r²SCAN gives NaBa2La2Zn12 (space group I4/mmm) a mean specific surface energy of the Wulff polyhedron of 0.48 J m-2, a Wulff area fraction of the main facet family of 60 %, a Wulff shape flatness of 3.03, an equilibrium crystal shape (ECS) elongation of 1, a sphericity of the Wulff shape of 0.76 and a formation energy E_f of 5 nm NPs of -0.178 eV per atom.
GGA-PBEsol gives Cu4Ac3Si4 (space group #71) a mass per unit volume of 7.87 g/cc and a DOS at the Fermi level of 0.44 per eV per atom.